HfZrN2 (P3m1) / MS2 (remark: doubtful: it includes the strain energy of another functional's geometry) / heat of formation -1.87 eV atom⁻¹
HfZrS4 (Cmmm) / LDA (remark: doubtful: it includes the strain energy of another functional's geometry) / heat of formation -1.58 eV atom⁻¹